{"formula": "bare, unpassivated (110) InAs", "case": "Cl atom (bonded to In of the surface) of the adsorbed product of the step TiCl4 → TiCl3* + Cl*, coverage 0.64 per nm²", "xc": "r²SCAN+rVV10", "remark": "the product may have lower forms", "d(Cl–In_surf) [Å]": 2.38, "vertical offset Δz from the highest non-H atom of the pre-adsorption surface [Å]": 1.6}